Simulation summary

gaseous Cu(nacnac)(OH2) (name: aqua(N,N'-dimethyl-2,4-pentanediiminato)copper) was studied in PBE0-D3(BJ)//ωB97X-D3(BJ) (remark: not checked against measurements; the ion is at best metastable), where its E(neutral) − E(anion) at the optimised anion geometry (weakly bound fragments) equals 0.49 eV.
Within CCSD(T)//ωB97X-D3(BJ), gaseous Si(SiMe3)F3 (name: trifluoro(trimethylsilyl)silane) (remark: not checked against measurements; the ion is at best metastable) is found to have an anion VDE of 1.01 eV.
Within B2GP-PLYP-D3(BJ)//ωB97X-D3(BJ), gaseous Fe(CO)5 (name: pentacarbonyliron) (remark: not checked against measurements; spin-contaminated) is found to have an E(neutral) − E(anion) at the optimised anion geometry (weakly bound fragments) of 2.54 eV.